Computed values

LaK3Sb2Te6 [C2/m, no. 12] by r2SCAN+rVV10 → mean Bader charge (K) 0.79 e, mean Bader charge (La) 1.74 e, mean Bader charge (Sb) 0.75 e, mean Bader charge (Te) -0.93 e